Calculated properties

NaBaIrH6 (space group F-43m) was studied in r²SCAN, where its √⟨u²⟩ per Cartesian component for Na at 0 K equals 0.084 angstrom, its √⟨u²⟩ per Cartesian component for Ba at 0 K equals 0.039 angstrom, its √⟨u²⟩ per Cartesian component for Ir at 0 K equals 0.036 angstrom and its √⟨u²⟩ per Cartesian component for H at 0 K equals 0.145 angstrom.